perovskite BaZrO3 with 2 substitutional Bi_Ba and 1 V_Ba in 8 formula units, lowest-energy configuration found, zero stress, space group P4mm, pseudocubic axes with a ≤ b ≤ c by PBEsol on r²SCAN+rVV10 geometries (remark: not checked against measurements) -> average BEC of Zr along a 5.59 e, mean Born effective charge Z*bb of Zr 5.59 e, Born effective charge along c averaged over all Zr ions 6.22 e, average BEC of O along a -2.82 e, mean Born effective charge Z*bb of O -2.82 e, Born effective charge along c averaged over all O ions -2.85 e